Simulation summary

Q: What does TASK on r²SCAN geometries give for AlP (F-43m) with O on 6.25% of the P sites (1.5×10²¹ cm⁻³) (periodic array of neutral dopants, at the undoped r2SCAN lattice, site symmetry 3m, no spin-orbit coupling) (remark: not checked against measurements; one dopant per cell can't show mixed charge states)?
A: The number of free carriers per dopant in the host's bands is 0.00.

Task: estimate the HSE06 on r²SCAN geometries result for AlAs (F-43m) with Ge on 6.25% of the Al sites (1.4×10²¹ cm⁻³) (periodic array of neutral dopants, at the undoped r2SCAN lattice, no spin-orbit coupling) (remark: not checked against measurements; one dopant per cell can't show mixed charge states).
Answer: number of free carriers per dopant in the host's bands 0.00

Task: estimate the LAK on r²SCAN+rVV10 geometries result for 2H-MoTe₂:Re (P63/mmc, 12.5% Mo-site substitution, [Re] = 1.6×10²¹ cm⁻³) (bulk van der Waals crystal, ordered neutral dopants, lattice fixed at undoped-host r2SCAN+rVV10 values, mm2 (C2v) site, without spin-orbit coupling) (remark: not checked against measurements; another form is close in energy, and other methods may prefer it; one dopant per cell can't show mixed charge states).
Answer: number of free carriers per dopant in the host's bands 0.00

Q: What does HSE06 on r²SCAN geometries give for Zn₂SnO₄ (P₄₁₂₂):Mo_Sn 25%, 3.1×10²¹ cm⁻³ (periodic neutral impurities, r2SCAN lattice of the undoped host, spin-orbit coupling neglected) (remark: not checked against measurements; one dopant per cell can't show mixed charge states)?
A: The number of free carriers per dopant in the host's bands is 0.00.